Calculated properties

TASK predicts that nitrogen on the oxygen site with added hydrogen near the interface of a-SiO2 on a-InGaZnO4 (3.0 Å deep in a-InGaZnO4, measured from interface 1) (remark: one site in one model; a metastable level in HSE06; the glass itself may hold the carrier; the passivant doesn't stay bonded at the defect; includes a wider rearrangement of the stack; the same calculation in HSE06 missed its lab check) has an ε(+2/+1) − E_VBM, a-InGaZnO4 of 0.69 eV.